DFT results

H-terminated Si(001)-(2×1), band of the Si-H stretch of SiH bonded to B and two Si (one mode per cell) at the reacting site after the step BH3(g) + H* → BH2* + H2(g) (at a surface Si atom), slab model with a cell area of 2.4 nm²
functional: rev-vdW-DF2
remark: the product may have lower forms
mean internuclear distance r of the bonds taking part in the stretch: 1.513 Å

α-cristobalite SiO2(101) with 4.9 single silanols per nm², band of the symmetric C-H stretch of CH2 bonded to two C (one mode per cell) at the reacting site after the step O-H* + Si(nPr)(OMe)3 → O-Si(nPr)(OMe)2* + MeOH, 1.6 nm² cell
functional: GGA-PBEsol
remark: the product may have lower forms
mean internuclear distance r of the bonds taking part in the stretch: 1.105 Å